formula  case  theory  remark  result
the reaction BH3* → BH2* + H* on Rh(211) precovered with 10.3 B per nm²  1.07 nm² cell  rev-vdW-DF2  not checked against measurements  ΔE_rxn (species adsorbed separately) -0.40 eV
wurtzite GaN  complex formed by a Sc-on-Ga substitution and the N vacancy, charge +2, spin 1/2, about Cs symmetry, nucleus: Ga with 4 N at 1.92 to 1.98 Å, 6.35 Å from the atom with the most spin, mean of 2 alike  PBEsol on HSE06 geometries  rough, as it's sensitive to the k-mesh; the isotropic part lacks core polarization  ⁶⁹Ga isotropic hyperfine coupling 26.0 MHz; ⁶⁹Ga anisotropic hyperfine parameter b (A∥ = a + 2b) 1.46 MHz
amorphous SiO2 with 4.1 OH per nm²  band of the rock of CH2 bonded to C and N (mixed with the rock of CH2 bonded to two C; bend of OH bonded to Si; the higher in wavenumber of 2 such; one mode per cell) at the reacting site after the step O-H* + SiMe3(NC4H8) → O-SiMe2(NC4H8)* + CH4, 1.5 nm² cell  r2SCAN+rVV10  such values missed their lab check in r2SCAN+rVV10; one small patch, and a learned potential made the glass; the product may have lower forms  harmonic frequency 1148 cm-1
bare (0001) β-Si3N4  surface Si atom (bonded to 3 N, and to I of the adsorbate; 0.3 Å below the adsorbate-free surface's top heavy atom) beside reacted SiH2I2 (split into H2ISi (on N and Si) and I (on Si)), at a coverage of 0.67/nm²  HSE06 ΔSCF on r2SCAN+rVV10 geometries  its lab check passed, but had no case like this; the surface is metastable, as it has a lower form; other products may be lower  EB(Si 2p3/2) (adsorbate-free surface E_vac = 0, calibrated to one experimental line) 107.14 eV; ΔBE(Si 2p3/2) vs. the substrate peak 0.32 eV
monoclinic HfO2  complex formed by a Nb-on-Hf substitution and the O vacancy, charge 0, spin 1/2, on the O site with 4 Hf at a mean 2.20 Å, about C1 symmetry, nucleus: Hf with 7 O at 2.04 to 2.24 Å, 3.56 Å from the atom with the most spin  DD-PBE0 on HSE06 geometries  -  Voronoi spin population of the atom 0.002 electrons
clean Ru(0001)  band of the Ru-F stretch of F bonded to Ru and W (2 modes per cell) at the reacting site after the step WF4* → WF3* + F* (earlier: WF6 dissociates at its bond to F, then the fragment gives F to the face), 1.0 nm² surface cell  GGA-PBEsol  the product may have lower forms  average length of the stretching bonds 2.202 Å
non-crystalline In–Ga–Zn oxide with [In]:[Ga]:[Zn] = 2:1:3  O atom (bonded to 3 In and 1 Ga; to 3 In without the defect; 3.01 Å from the defect) at interstitial H (charge -1; as H on metal; nearest metals Zn at 1.6 Å, In at 1.9 Å, In at 3.1 Å, In at 3.3 Å and Zn at 3.5 Å)  r²SCAN  not checked against measurements; a learned potential made the glass; usually not the lowest form at this charge; without the cell's charged background, about 0.2 eV higher per unit of positive charge; with the core hole its sign may differ  initial-state oxygen 1s core-electron binding energy minus its mean value in the film without defects -0.14 eV; ΔEB(O 1s, initial state) with respect to the same site in the defect-free cell -0.11 eV
the reaction CH3CH2OH* → CH2CH2OH* + H* on Mo(110) precovered with 1.7 PhEt per nm²  1.75 nm² cell, PhEt: ethylbenzene  harmonic transition-state theory on rev-vdW-DF2  this method missed its lab check on clean surfaces' barriers; the search may have missed a lower arrangement of the layer  log10 of the forward rate constant in s⁻¹ at 200 °C 5.8; log10 of the forward rate constant in s⁻¹ at 300 °C 6.9; log10 of the forward rate constant in s⁻¹ at 400 °C 7.6; log10 of the reverse rate constant in s⁻¹ at 300 °C, per site at unit coverages 2.5